Simulation summary

tetragonal AlInMgTe4 in I-4, Hf_In defect, substituted fraction x = 1/5
functional: SevenNet-l3i5 (machine-learned potential)
substitution energy: -0.21 eV

hexagonal Mo3CsS3(0001) in P6_3/m, 4.4-Å-thick slab
functional: DFT (PBEsol)
ionization potential: 4.13 eV

A15 PdV3, Na_V defect, substituted fraction x = 1/24
functional: r2SCAN meta-GGA
density of states within about 0.4 eV of the Fermi level: 1.145 states/eV per atom

Ta2Mn in I4/mmm, (001) surface, 19.3 Å film
functional: r2SCAN meta-GGA
density of states within about 0.2 eV of the Fermi level: 0.578 states/eV per atom

Sb2STe2, neutral S vacancy (3-fold site) in a sheet, 40-atom cell
functional: TASK
remark: doubtful: the cells may differ in a second way, such as a distortion that only some of them made, so their differences needn't come from the stated change
electron affinity: 3.79 eV

tetragonal ordered Mg0.5Cd0.25Zn0.25S in I-42m, Cu_Cd defect, substituted fraction x = 1/4
functional: PET-OMat-S+D3(BJ) (machine-learned potential)
substitution energy: 1.48 eV

trigonal BiCs2F6 in P-3m1
functional: DFT-LDA
remark: doubtful: it includes the strain energy of another functional's geometry
formation energy: -2.54 eV/atom

half-Heusler SnAuTm
functional: DFT (PBEsol)
density of states within about 0.4 eV of the Fermi level: 2.614 states/eV per atom
spin polarisation near the Fermi level: -81.50 %
largest spin moment on one atom: 1.443 μB

tetragonal PdMg2(101) in I4/mcm, 8.4-Å-thick slab
functional: r2SCAN+SOC
remark: doubtful: it includes the strain energy of another functional's geometry
surface energy: 1.09 J/m2

orthorhombic AlCoRu(001) in Cmcm, 8.5-Å-thick slab
functional: DFT (PBEsol)
magnetic moment: 0.70 μB/atom

orthorhombic CoMnB2(010) in Pmc2_1, 4.0-Å-thick slab
functional: DFT (PBEsol)
magnetic moment: 0.98 μB/atom

triclinic ordered MoOBr1.5Cl2.5 in P1
functional: DFT-LDA
remark: doubtful: it includes the strain energy of another functional's geometry
energy of mixing from MoOBr4 and MoOCl4 in the I4 structure: 4.283 meV/atom

tetragonal ordered Hf0.5Zr0.5Pd6In in I4/mmm
functional: PET-OMat-S (machine-learned potential)
shear modulus (Hill average): 62.81 GPa
Young's modulus (Hill average): 165.7 GPa
highest zone-centre vibration of the computed cell: 194.2 cm⁻¹
energy of mixing from HfPd6In and ZrPd6In in the P4/mmm structure: 0.081 meV/atom
Poisson's ratio (Hill average): 0.319
longitudinal speed of sound in a polycrystal: 4.579 km/s

monoclinic NiTi5Zr2Si8 in Pm
functional: r2SCAN+rVV10
density of states within about 0.4 eV of the Fermi level: 0.502 states/eV per atom

tetragonal VTi3Zr2C6 in P4/mmm, Ta_Zr defect, substituted fraction x = 1/8
functional: vdW-DF2
density of states within about 0.4 eV of the Fermi level: 0.305 states/eV per atom

tetragonal NaKS in P4/nmm, K_Na^{0} defect, 24 atoms/cell
functional: GW (G₀W₀@r2SCAN)
calculated widest gap near the Fermi level: 4.478 eV
calculated gap between filled and empty levels: 4.478 eV